NbWS4 (C2/m) | PET-OMat-S (machine-learned potential) (remark: doubtful: it includes the strain energy of another functional's geometry) | formation energy: -0.91 eV per atom
Bi2VSbO8 (P-1) | r2SCAN (remark: doubtful: it includes the strain energy of another functional's geometry) | formation energy: -1.77 eV per atom
ordered Al0.5In0.5P0.5As0.25Sb0.25 (Pm) | PBEsol | formation energy: -0.23 eV per atom
Bi3SbS4Br4 (Pm) | PBE+D3 (remark: doubtful: it includes the strain energy of another functional's geometry) | formation energy: -0.66 eV per atom